We ran HISS on a complex of an O vacancy and 2 substitutional La (replacing 2 neighboring Hf) close to the amorphous HfO₂/amorphous SiO₂ interface (at a depth of 5.5 Å in amorphous HfO₂ from interface 1) (remark: one site in one model; the glass itself may hold the carrier; includes a wider rearrangement of the stack; the same calculation in HSE06 missed its lab check) and found that its -1/-2 trap level above the valence band edge of amorphous HfO₂ is 5.43 eV.
We ran HSE06 hybrid DFT on V_O near the a-HfO₂/a-Al₂O₃ interface (within a-HfO₂, 3.0 Å beyond interface 1, first shell of 3 Hf) (remark: one site in one model; not converged with the cell's size; a lower structure may be missing; this method missed its lab check) and found that its +2/0 trap level above the valence band edge of amorphous HfO₂ is 4.04 eV, its trap depth below the conduction band of amorphous HfO₂, +2/0 transition is 1.51 eV, its +2/0 trap level above the valence band edge of amorphous Al₂O₃ is 4.20 eV and its trap depth below the conduction band of amorphous Al₂O₃, +2/0 transition is 1.23 eV.